[PBEsol on HSE06 geometries] SiO2 on (001)-oriented Si, Si dangling bond (backed by three Si, a model of the Pb1 centre) with added O (charge +1; 0.8 Å into the Si from the interface; nearest its centre are O at 0.8 Å, Si at 0.8 Å and Si at 2.3 Å) in a stack (remark: atoms' shifts narrowly missed their lab check; one small model of the interface; the defect has rebonded away from its first site): defect-induced Si 2p core-level binding-energy shift without final-state effects, for an individual atom 0.8 Å from the defect centre = 2.04 eV, defect-induced Si 2p core-level binding-energy shift without final-state effects, for an individual atom 2.3 Å from the defect centre = 0.97 eV, defect-induced chemical shift of the silicon 2p binding energy (initial state, one atom, lower-valued of 2 environments at 2.7 Å from the defect centre) = 0.56 eV, initial-state ΔBE(Si 2p) due to the defect (single atom, higher ΔBE of 2 site types 2.7 Å from defect center) = 0.66 eV, defect-induced O 1s core-level binding-energy shift without final-state effects, for an individual atom 3.1 Å from the defect centre = 0.63 eV, defect-induced Si 2p core-level binding-energy shift without final-state effects, for an individual atom 3.5 Å from the defect centre = 0.28 eV
[PBEsol on HSE06 geometries] 4H-SiC/SiO2 heterostructure formed on the polar faces, O vacancy with added F (charge +1; 0.9 Å into the amorphous SiO2 from the interface at the Si face (0001) of 4H-SiC; nearest its centre are F at 0.0 Å, Si at 1.7 Å and Si at 1.8 Å) in a stack (remark: atoms' shifts narrowly missed their lab check; one small model of the interface): defect-induced Si 2p core-level binding-energy shift without final-state effects, for an individual atom 1.7 Å from the defect centre = 1.64 eV, defect-induced Si 2p core-level binding-energy shift without final-state effects, for an individual atom 1.8 Å from the defect centre = 1.35 eV, defect-induced O 1s core-level binding-energy shift without final-state effects, for an individual atom 2.5 Å from the defect centre = 1.12 eV, defect-induced O 1s core-level binding-energy shift without final-state effects, for an individual atom 2.6 Å from the defect centre = 1.09 eV, defect-induced O 1s core-level binding-energy shift without final-state effects, for an individual atom 2.7 Å from the defect centre = 1.07 eV, defect-induced C 1s core-level binding-energy shift without final-state effects, for an individual atom 2.8 Å from the defect centre = 0.75 eV